Simulation summary

G0W0@ωB97X-D3(BJ)//ωB97X-D3(BJ) run on gaseous As(CF3), name: (trifluoromethyl)arsenic (remark: not checked against measurements) finished: ionization energy of occupied level 7, counted from the highest, degenerate levels grouped = 16.9 eV, ionization energy of occupied level 8, counted from the highest, degenerate levels grouped = 18.0 eV, ionization energy of occupied level 9, counted from the highest, degenerate levels grouped = 20.2 eV, ionization energy of occupied level 10, counted from the highest, degenerate levels grouped = 20.5 eV, ionization energy of occupied level 11, counted from the highest, degenerate levels grouped = 21.5 eV, ionization energy of occupied level 12, counted from the highest, degenerate levels grouped = 23.6 eV
HSE06-D3(BJ)//r²SCAN+rVV10 run on amorphous Ta2O5 with 4.7 OH/nm², reaction O-H* + O-Zr(NMe2)3* → (O)2Zr(NMe2)2* + HNMe2 (later ligand exchange; following O-H* + Zr(NMe2)4 → O-Zr(NMe2)3* + HNMe2; the grafted Zr is bonded to two O and one OH of the surface), slab model with a 1.27 nm² lateral cell (remark: not checked against measurements; one patch of a glass that a learned potential made; the proton has already passed before the step; the starting fragment isn't quite the equation's) finished: reaction energy ΔE_r to the isolated products = 1.03 eV, pre-desorption reaction energy (to adsorbed products) = 0.31 eV, energy cost of desorbing the gaseous product from the surface = 0.72 eV
HSE06 on r²SCAN+rVV10 geometries run on monoclinic (P21/c) Hf0.5Zr0.5O2 with Sr on 6.25% of the cation sites and compensating vacancies on 3.12% of the O sites, clamped to the polar phase's (001) plane at 0% biaxial strain, in its own lowest orientation, one quasi-random Hf15Zr15Sr2O62 cell (remark: not checked against measurements) finished: top of the occupied states relative to that of the polar orthorhombic Pca2_1 film, anion-aligned = -0.05 eV, conduction-band-minimum shift from the polar Pca21 film's value, anion-aligned = 0.18 eV
HSE06 run on ZrHfO4 (space group Pc), pair made of fluorine incorporated on the oxygen sublattice and a hydrogen interstitial defect, O site, 1 Hf + 2 Zr neighbours at a mean 2.11 Å, net moment 0 μB at charge +2 and 1 μB at charge +1 (remark: one charge is never the lowest (negative U); the pair isn't bound at some charges; such values missed their lab check) finished: E(q = +2, R_eq of q = +1) − E(q = +2, R_eq of q = +2) = 1.05 eV, S (q = +2, from the q = +1 geometry) = 23, ħΩ (charge +2, +2/+1 configuration coordinate) = 39 meV, ħΩ (charge +1, +2/+1 configuration coordinate) = 35 meV
HSE06 ΔSCF on r²SCAN geometries run on w-AlN, pair made of gallium incorporated on the aluminum sublattice and hafnium incorporated on the aluminum sublattice, charge -1, atom: Hf with 4 N at 2.02 to 2.19 Å, part of the defect (remark: such values missed their lab check, which had only other elements; the frozen core may make Hf's shifts 10 to 20% too large) finished: Hf 4f BE shift referenced to the hafnium-on-aluminum defect with charge +1 = -1.88 eV
HSE06 run on near-interface Ge dangling bond (back bonds: 2 Ge, 1 O) in Al2O3 on Ge(001), 0.9 Å into the Ge from interface 1, the upper (001) face of Ge against Al2O3, total charge 0, reaction: Ge• + H2 → Ge-H + H (remark: one path at one site in one model; not checked against measurements) finished: energy of the separated products relative to the separated reactants = 1.43 eV
RPBE//rev-vdW-DF2 run on decomposition of CHCHCHC* into CCHCHC* and H* over the Mo/Si-terminated (110) facet of MoSi2 in its tetragonal phase (remark: not checked against measurements) finished: reaction energy at infinite separation of the adsorbed species = 0.23 eV
PBEsol ΔSCF on r²SCAN+rVV10 geometries run on bare θ-TaN(0001), ending in Ta, C atom (in C2H5; bonded to 3 H and C, and to Ta of the surface) of reacted EtSH (split into C2H5 (on Ta), S (on Ta) and H (on Ta)), coverage 1.12 per nm² (remark: its lab check passed, but had no case like this; the surface is metastable, as it has a lower form; other products may be lower) finished: C 1s binding energy (referenced to the Fermi level, calibrated to one measured line) = 284.80 eV
HSE06 run on rutile SnO2 (space group P4_2/mnm), pair made of gallium incorporated on the tin sublattice and a missing oxygen atom, charge +2, spin 1/2, about Cs symmetry, nucleus: O with 1 Ga at 2.19 Å and 2 Sn at 2.20 to 2.21 Å, with the most spin finished: ¹⁷O isotropic hyperfine coupling constant = -53.3 MHz, anisotropic part b of the ¹⁷O hyperfine interaction (A∥ = a_iso + 2b) = -132 MHz, ¹⁷O quadrupolar coupling constant C_Q = -13.2 MHz, η_Q = 0.20, atomic spin population (Voronoi partitioning) = 0.905 electrons, s-projected spin magnetization within the atom's PAW sphere = 0.013 electrons
optB88-vdW//rev-vdW-DF2 run on MoCl5 on CH3-covered, Si-terminated Mo3Si(110) (CH3 coverage 5.9 nm⁻²), slab area 1.35 × 10⁻¹⁴ cm² per cell (remark: the same calculation in rev-vdW-DF2 missed its lab check on clean surfaces; the layer rearranges into a higher form than its reference, and a lower one may exist) finished: E_ad (negative = bound) = -2.32 eV
r²SCAN molecular dynamics run on initially bare TiN(100) with 1.4 O_N substitutions per nm², recoil ejection of Ti from the surface, out-of-plane outward kick to Ti, recoil energy 8.854 eV, surface bonds 4 Ti-N and 1 Ti-O, 0.20 Å below the highest atom, 0.71 nm² cell, T 0 K, one MD run finished: change in potential energy ΔU at t = 9.01 fs = 0.95 eV, change in potential energy ΔU at t = 18.96 fs = 2.39 eV, change in potential energy ΔU at t = 28.37 fs = 3.95 eV, change in potential energy ΔU at t = 42.15 fs = 5.56 eV, change in potential energy ΔU at t = 58.84 fs = 6.55 eV, change in potential energy ΔU at t = 81.29 fs = 7.32 eV
r2SCAN run on amorphous In-Ga-Zn oxide (In:Ga:Zn = 3:2:1), O atom (bonded to 2 Ga; 2.87 Å from the defect) at an O vacancy holding one H (charge -1; as H on metal; the missing O was bonded to 2 In, 1 Ga and 1 Zn; nearest metals Ga at 2.1 Å, In at 2.1 Å, Zn at 2.5 Å, In at 2.5 Å and In at 3.6 Å) (remark: such values missed their lab check; a learned potential made the glass; metals trap two of the electrons, and in HSE06 such forms are almost never as stable as charge +1; includes a lasting rearrangement of the glass) finished: C_Q(¹⁷O) = 4.70 MHz, asymmetry parameter η of the electric field gradient tensor = 0.45
B3LYP-D4/C-PCM run on second intermediate in the aqueous cleavage of the Ti-O bond of TiF3-OSi(OH)3 (a cluster model of a silicate of Ti) by H3PO4, 3 further explicit waters, etchant at 1 mol/L, a path on which the metal first binds the new group; at this point: with the bond whole and a new group other than water on the metal finished: distance between the central Ti and the leaving O = 2.223 Å
RPBE//r²SCAN+rVV10 run on alpha-cristobalite SiO2 (101) surface, single silanol coverage 4.9 /nm², reaction O-Ge(OMe)3* + Sb(SiMe3)3 → O-Ge(OMe)2(Sb(SiMe3)2)* + SiMe3(OMe) (ligand swap with a co-reactant; following O-H* + Ge(OMe)4 → O-Ge(OMe)3* + MeOH; the grafted Ge is bonded to one O of the surface), slab model with a 1.63 nm² lateral cell (remark: not checked against measurements) finished: energy of adsorption before reaction, with negative values for bound states = 0.62 eV, overall reaction energy, from separated reactants to separated products = -0.73 eV, best-site reaction energy including product desorption, from separated reactants to separated products (best of the sites found) = -0.75 eV, reaction energy from separated reactants to adsorbed products, before desorption = -0.59 eV, energy cost of desorbing the gaseous product from the surface = -0.14 eV
B2GP-PLYP-D3(BJ)//ωB97X-D3(BJ) run on gas-phase dissociative electron attachment e⁻ + AsH(NEtMe)2 → As(NEtMe)2⁻ + H (remark: not checked against measurements) finished: thermodynamic threshold energy at 0 K = 2.00 eV
r²SCAN+rVV10 run on W(100) slab, initially bare, with F surface coverage of 7.5 atoms per square nanometre, periodic surface cell, 0.80 nm² in area (remark: r2SCAN+rVV10's magnetism here may be an artefact) finished: number of broken back bonds per cell = 0
r²SCAN+rVV10 run on FE Hf0.5Zr0.5O2(111) (Pca2_1) between (111)-oriented rhodium plates with no voltage across them, 6 cation planes thick, ordered alloy, fcc Rh strained to fit the film, abrupt single-domain model, polarization counted from cubic fluorite, polarized from bottom to top, with one O vacancy just above cation plane 1 from the bottom (by its place in the cubic fluorite), on a site that is threefold in the bulk, one per 45 Å², neutral cell (remark: not checked against measurements; the vacancy moved to another sort of site, and these values are for that one) finished: minimum vacancy–zirconium separation after structural relaxation = 2.08 Å, minimum vacancy–rhodium separation after structural relaxation = 1.71 Å, minimum vacancy–oxygen separation after structural relaxation = 2.16 Å, minimum vacancy–hafnium separation after structural relaxation = 2.07 Å
r²SCAN+rVV10 run on polar orthorhombic HfO2 (space group 29) with a cation-site Sn fraction of 6.25%, ε = +2% (biaxial), (001) film, Hf30Sn2O64 SQS supercell, uniform P reversal, spacer and polar layers trading places (remark: this method missed its lab check; the path passes a structure below both polar states; real films switch at far lower fields) finished: intrinsic coercive field from max. dE/dP along the path, forward switching = 34.3 MV/cm, E_c (intrinsic, max. path slope, backward) = 27.2 MV/cm
LDA on r²SCAN+rVV10 geometries run on t-HfO2 (101) slab in vacuum (P42/nmc, 6 cation layers), indexed on a 3.6 × 3.6 × 5.2 Å cell, with 2 H2O taken up on each face, doped with 2 Al for Hf and 1 O vacancy per 45 Å² cell, dopants in the outermost cation layer at the face with the lower vacuum level before doping (remark: not checked against measurements; includes the doped film's leaving its phase) finished: E_sol (α-Al2O3 and m-HfO2 references) = 0.315 eV per Al
RPBE run on a single Zr adatom at a B step (with a triangular microfacet) of Ru(0001) (remark: the same calculation in r2SCAN+rVV10 missed its lab check on barriers) finished: E_d on the upper terrace (hop mechanism) = 0.355 eV, ledge diffusion barrier, hopping at the foot of the step = 0.250 eV, activation energy for hopping down over the step edge, starting at the upper edge = 0.870 eV, Ehrlich–Schwöbel barrier via hopping (saddle-point energy at the step minus that on the terrace) = 0.736 eV, activation energy for step descent via the exchange mechanism, starting at the upper edge = 0.641 eV, additional step-edge barrier for exchange descent, taken as descent saddle energy minus terrace saddle energy = 0.507 eV
r²SCAN+rVV10 run on 2-atom Ti cluster on bare NiSi(010) (Pnma setting, b the shortest axis), energetically lowest form found, including reactive binding to the surface (remark: may include a change of the surface itself; it reacts with the surface, and a lower structure may well be missing; the thin slab distorts; the surface is metastable, as it has a lower form) finished: r_min(Ti-Ti) within the cluster = 2.77 Å, minimum distance to surface Ni atoms = 2.43 Å, net Hirshfeld spin moment of the cluster = 0.0 μB
HSE06 on r²SCAN geometries run on Zn2SnO4 (P4122) with Zr on 6.25% of the Zn sites (1.5×10²¹ cm⁻³), periodic array of neutral dopants, site beside 6 O, at the undoped r2SCAN lattice, site symmetry 2, no spin-orbit coupling (remark: this method missed its lab check; another form is close in energy, and other methods may prefer it) finished: optical effective mass for E ∥ c (pure host, rigid bands, equal electron count) = 0.556 mₑ, in-plane (⊥ c) electron optical mass for the rigid-band host at equal carrier concentration = 0.573 mₑ
transition-state theory on PBEsol with r²SCAN+rVV10's prefactor run on one Nb adatom at the A step of Cu(111), the step with a square microfacet (remark: the same calculation in r2SCAN+rVV10 missed its lab check on barriers; the adatom is metastable, as it's lower once it enters or rearranges the surface; the prefactor is assumed, and may be tenfold off; only a scale, as the barrier is under 3 kT) finished: rate constant k(250 °C) per path for descent of the step by the exchange mechanism = 1.1e+11 s⁻¹, rate constant k(400 °C) per path for descent of the step by the exchange mechanism = 1.9e+11 s⁻¹
RPBE//rev-vdW-DF2 run on CH3N(a) → CH2N(a) + H(a) on the Pt(111) facet (remark: not checked against measurements) finished: reaction energy at infinite separation of the adsorbed species = 0.44 eV
r²SCAN molecular dynamics run on free sheet of graphene, one impact of a neutral 50 eV Ar atom, target at 0 K, bombarded at normal incidence, line of incidence 1.10 and 1.11 Å from two C atoms in the top surface plane, depth zero at the highest host atom, negative on the vacuum side (remark: one trajectory, not a mean) finished: kinetic energy of the projectile at t = 0.8 fs = 50.02 eV, kinetic energy of the projectile at t = 5 fs = 49.61 eV, kinetic energy of the projectile at t = 9.2 fs = 46.55 eV, kinetic energy of the projectile at t = 13.5 fs = 35.38 eV, kinetic energy of the projectile at t = 16.3 fs = 25.38 eV, kinetic energy of the projectile at t = 19.4 fs = 15.99 eV
r2SCAN run on amorphous phase of In-Ga-Zn-O with 5:1:3 cation stoichiometry, O atom (bonded to 2 In and 2 Zn at 2.02 to 2.27 Å), quenched structure 6, no defects (remark: such values missed their lab check; a learned potential made the glass) finished: C_Q(¹⁷O) = 3.20 MHz, asymmetry parameter η of the electric field gradient tensor = 0.52
LAK on r²SCAN geometries run on amorphous InGaZnO4 with a low mass density of 5.24 g cm⁻³, In atom (bonded to 5 O; 2.75 Å from the defect) at an O vacancy with one H 2.6 Å away (charge -1; as H on metal; the missing O was bonded to 2 In and 2 Zn; the metals nearest to the vacant site are In at 1.6 Å, In at 2.0 Å, Zn at 2.2 Å, Zn at 2.3 Å and Ga at 3.4 Å) (remark: such values missed their lab check, which had only other elements; a learned potential made the glass; metals trap two of the electrons, and in HSE06 such forms are almost never as stable as charge +1) finished: indium-115 quadrupolar coupling C_Q = 245 MHz
r²SCAN + transition-state theory with r²SCAN vibrations run on HfAl3 (space group I4/mmm), D0_22 phase at stoichiometry (remark: this method missed its lab check on diffusion in compounds; a lower path may exist) finished: in-plane (basal) diffusion activation energy Q at 300 °C for net transport of entire formula units (not tracer diffusion) = 3.33 eV, log10 of the mass-transport (not tracer) diffusion coefficient of whole formula units in cm²/s at 100 °C in the basal plane = -47.4, log10 of the mass-transport (not tracer) diffusion coefficient of whole formula units in cm²/s at 300 °C in the basal plane = -31.7, log10 of the mass-transport (not tracer) diffusion coefficient of whole formula units in cm²/s at 400 °C in the basal plane = -27.3, D_0,⟂c(formula unit), net transport, not tracer = 0.004 cm²/s, basal-plane activation volume for net diffusive transport of whole formula units (not tracer diffusion) = 0.39 atomic volumes
r²SCAN+rVV10//rev-vdW-DF2 run on the reaction MoHCp(CO)3* → MoH(cyclo[CCHCHCHCH])(CO)3* + H* on Mo(110) precovered with 11.4 O per nm², 1.75 nm² cell (remark: the same calculation in rev-vdW-DF2 missed its lab check on clean surfaces' barriers; a bond is so stretched that an adsorbate may be little more than its pieces; it may split as it lands; the layer has a lower arrangement that the search missed; the barrier may be far too high, as the path may not begin at the reactant's lowest pose) finished: activation energy from the adsorbed reactant = 2.50 eV
ωB97M-V//r²SCAN+rVV10 run on N2O on the bare GaN(10-10) surface, molecular adsorption, coverage 1.01 nm⁻² (remark: not checked against measurements) finished: energy of adsorption, negative when adsorption is favorable = -1.30 eV
r²SCAN+rVV10 run on F-covered Au(111) (0.9 F atoms per nm² on the terrace), etch step *AuF + *F → AuF2(g) (the Au is an adatom, and takes F from the terrace), periodic surface cell, 1.16 nm² in area (remark: not checked against measurements; the open-shell product is less sure) finished: max_(i<j) (E_j − E_i) along the reaction path, including desorption = 2.94 eV
HSE06 run on Si dangling bond (backed by two C and one N) with an added Br near the nitrided SiO2/4H-SiC(11-20) interface, 0.7 Å from interface 2, 4H-SiC side (remark: one site in one model; shallow levels aren't counted; a lower structure may be missing) finished: equilibrium defect charge for any Fermi-level position in the band gap of 4H-SiC = 0.00 e